Computed values

Calculations on tetragonal PtAl₄ (space group I4/mmm) (constrained to the CoAl₄ lattice) with PBEsol yield a mean NN distance of 2.673 Å and an avg. NN distance at the Pt site (12 neighbors) of 2.668 Å.
Calculations on monoclinic SrCa₂PbTeSe₃ (space group Pm) with HSE06 yield a calculated energy gap of 2.83 eV.
Calculations on monoclinic Ga₅P₄Sb (space group Cm) with PBEsol yield a cell volume per atom of 21.6 A^3/atom.
Calculations on tetragonal Cd₄S₂SeTe (space group I4̄) with LDA yield a formation enthalpy of -0.55 eV per atom.
With r2SCAN, we obtain for RhAl5 (space group P4/mmm) (remark: doubtful) an ab-plane unscreened plasma frequency of 7.260 eV.
Calculations on LaOsSi3 (space group I4mm) with r2SCAN (remark: without LO-TO splitting) yield an ω_max(Γ) of 390 cm^-1.
Calculations on monoclinic Cu₂CrGaO₄ (space group C2/m) with PBEsol yield a total magnetic moment per atom of 0.00 μB/atom.
Calculations on rhombohedral KRhTe₂ (space group R3̄m) with TM yield a formation enthalpy of -0.65 eV per atom.
Calculations on trigonal Al₃PBi₂ (space group P3m1) with r2SCAN yield a formation enthalpy of -0.13 eV per atom.
Calculations on tetragonal In₄P₂AsSb (space group I4̄) with PBEsol yield a Hill-averaged shear modulus GH of 27.01 GPa, an E_Hill of 69.89 GPa, a single-crystal elastic constant C11 of 80.61 GPa, a single-crystal elastic constant C12 of 44.40 GPa, a single-crystal elastic constant C13 of 44.86 GPa and a single-crystal elastic constant C33 of 79.41 GPa.
With PET-MAD-S 1.6 (machine-learned potential), we obtain for tetragonal Rb₂KWS₄ (space group I4̄2m) a cell volume per atom of 31.5 A^3/atom.
With r2SCAN, we obtain for tetragonal NaMgAsO₄ (space group I4̄) (at 5 GPa) a ΔV/V0 of -8.799 %.
With SCAN, we obtain for triclinic Cs₂Na₂ZrS₃Se (space group P1) (remark: doubtful: it includes the strain energy of another functional's geometry) a formation enthalpy of -1.55 eV per atom.
With PBEsol, we obtain for rhombohedral Gd₂N (space group R3̄m) a lowest zone-center optical phonon frequency (negative if imaginary) of 99.48 cm^-1.
With PBEsol, we obtain for tetragonal YCu₄Al₂ (space group I4/mmm) a single-crystal elastic constant C33 of 240.2 GPa, a single-crystal elastic constant C44 of 50.61 GPa, a Hill-averaged Poisson ratio of 0.295, a speed of sound (longitudinal, polycrystalline) of 5.512 km/s, a S-wave velocity of the polycrystalline material of 2.973 km/s and a Debye temperature (elastic) of 405.1 K.
Calculations on tetragonal TaMo₄ (space group I4/m) with LDA yield an electronic density of states near the Fermi level (within about 0.2 eV) of 0.496 states/eV per atom.
Calculations on rhombohedral LaFBrI (space group R3m) with DD-PBE0 yield a calculated direct band gap of 4.933 eV.
With LDA, we obtain for tetragonal Ca₃PdAg₂ (space group P4/mmm) a calculated energy gap of 0.00 eV.
With WC, we obtain for cubic BeTe (space group F4̄3m) (ε_biax = -1.2% in the (110) plane) a cell volume per atom of 21.7 A^3/atom.
Calculations on tetragonal WRuNi₂ (space group I4̄m2) with HISS yield a lowest zone-center optical phonon frequency (negative if imaginary) of 139.7 cm^-1.
With HSE06, we obtain for orthorhombic Al₂Ga₂SbAs₃ (space group Pmm2) (ε_biax = +0.75% in the (001) plane) a lowest zone-center optical phonon frequency (negative if imaginary) of 60.90 cm^-1.
Calculations on tetragonal La₂Cr₂O₃S₂ (space group I4/mmm) with r2SCAN+SOC (remark: not the ground state) yield an electronic density of states near the Fermi level (within about 0.2 eV) of 0.272 states/eV per atom, a max. atomic spin moment ms of 3.696 μB and a maximum magnitude of the site-projected orbital moment of 0.025 μB.
Calculations on ScAsO4 (space group I41/a) with PBEsol yield a static relative permittivity of 16.3.
With LDA, we obtain for tetragonal ZrTi₃N₄ (space group I4/mmm) (remark: doubtful: it includes the strain energy of another functional's geometry) a formation enthalpy of -2.11 eV per atom.